First-principles data

Compound  Symmetry  Case  Method  Thermopower at n = 10¹⁹ cm⁻³ and T = 300 K with a scattering rate proportional to the density of states [μV K⁻¹]  Seebeck coefficient at 300 K and a hole concentration of 10¹⁹ cm⁻³ (scattering rate proportional to the DOS) [μV K⁻¹]
Bi1 Sb3 Te6  Pm  temperature: 300, bands: hse06, doping: 19  Boltzmann transport with scattering in proportion to the density of states (r²SCAN's bands fitted to HSE06's, with spin-orbit coupling)  -80  149
Bi3 In1 Te6  R3m  temperature: 300, bands: hse06, doping: 19  Boltzmann transport with scattering in proportion to the density of states (r²SCAN's bands fitted to HSE06's, with spin-orbit coupling)  -77  30